Crystal; Symmetry; Theory; B_0 [GPa]
AcSCl; F-43m; r²SCAN; 59